| Formula | Symmetry | Functional | Calculated direct gap Eg^dir [eV] |
|---|---|---|---|
| Tl₂HfSi₃O₉ | P6₃/m | r²SCAN | 3.78 |